Simulation summary

## ordered Mg0.75Zn0.25O (P4/mmm)
GW (G0W0@PBE) results
computed band gap: 4.35 eV

## Ba3TaTi2O9 (P4/mmm), +3% uniaxial strain along [110]
PBE results
uniaxial stress σ (positive in tension): 7.181 GPa